formula	space group	system	theory	remark	result
InGaZnO4	P2/m	Al on Ga's site next to interstitial O, Ga and Zn ordered in rows, charge +1, spin 1/2, about Cs symmetry, nucleus: In with 6 O at 2.16 to 2.24 Å, 4.62 Å from the atom with the most spin	hybrid DFT (HSE06)	-	quadrupole coupling eQVzz/h of ¹¹⁵In 186 MHz; field-gradient asymmetry η 0.53; net spin on the atom (in its Voronoi cell) -0.001 electrons
H-covered Si(001)-2×1, strained by +1.5% in its plane	-	neutral C atom on Si's site, 2.44 nm² cell	HSE06-D3(BJ)//r2SCAN+rVV10	r2SCAN+rVV10 missed its lab check	segregation energy from the ninth atomic layer to the top atomic layer (negative if favourable) -1.09 eV; segregation energy from the ninth atomic layer to the second atomic layer (negative if favourable) -0.47 eV; segregation energy from the ninth atomic layer to the third atomic layer (between the dimer rows) (negative if favourable) 0.50 eV; segregation energy from the ninth atomic layer to the third atomic layer (under a dimer row) (negative if favourable) -0.64 eV; segregation energy from the ninth atomic layer to the fourth atomic layer (between the dimer rows) (negative if favourable) 0.31 eV; segregation energy from the ninth atomic layer to the fourth atomic layer (under a dimer row) (negative if favourable) -0.47 eV
Si	-	N–O complex (N_i–O_i), charge +1, atom: O with 3 Si at 1.77 to 1.83 Å, part of the defect	HSE06 ΔSCF on r2SCAN geometries	such values missed their lab check; one k-point can split like atoms by about 0.3 eV	core-level O 1s binding-energy shift (relative to interstitial O at charge 0) 2.16 eV
an SnS-type monolayer of SnTe	-	at +2% biaxial strain, relaxed from a polar start	DFT (LDA)	not checked against measurements	lattice constant along the armchair axis 4.525 Å; lattice constant along the zigzag axis 4.525 Å; thickness between its outer atomic planes 3.06 Å; polar displacement of the metals along the armchair axis 0.143 Å; in-plane 2D polarization 148 pC/m; effective charge of a metal atom over its polar displacement 6.6 e
amorphous GaZnO_x (Ga/Zn = 1/2)	-	Zn atom (bonded to 4 O; 3.92 Å from the defect) at interstitial H (charge +1; as a hydroxyl; nearest metals Ga at 2.4 Å, Zn at 2.5 Å, Zn at 2.6 Å, Ga at 2.8 Å and Zn at 3.1 Å)	LAK on r2SCAN geometries	such values missed their lab check; a learned potential made the glass	quadrupole coupling C_Q of ⁶⁷Zn 19.8 MHz
Ni2TaTe2	Pnma, No. 62	r²SCAN geometry, b < a < c setting	HSE06 + Boltzmann transport with a constant mean free path	not checked against measurements; without dispersion, so weakly bound layers or chains may lie too far apart	transverse orbital magnetoresistance Δρ/ρ (averaged over three axes, with field times mean free path at 100 T nm) 1.0 %; transverse orbital magnetoresistance Δρ/ρ (averaged over three axes, with field times mean free path at 1000 T nm) 36 %; longitudinal orbital magnetoresistance Δρ/ρ (averaged over three axes, with field times mean free path at 100 T nm) 1.1 %; longitudinal orbital magnetoresistance Δρ/ρ (averaged over three axes, with field times mean free path at 1000 T nm) 13 %
clean Mo(110)	-	Mo(CO)6 adsorbed on a full inhibitor layer of 1-hexyne (bound by BuCCH → C6H9* + ½ H2; 5.9 per nm²), 1.54 nm² periodic slab, gas held at 10 Pa	transition-state theory on r2SCAN+rVV10	not checked against measurements; with estimated vibrations	log10 of the equilibrium fractional coverage by the intact molecule, ignoring reactions (250 °C) -9.9
amorphous form of In2O3	-	hydroxyl's O at an O vacancy holding two H (charge +2)	HSE06 ΔSCF on r2SCAN geometries	a learned potential made the glass	scatter (1σ) of the core-level O 1s binding-energy shift (over 4 sites) 0.45 eV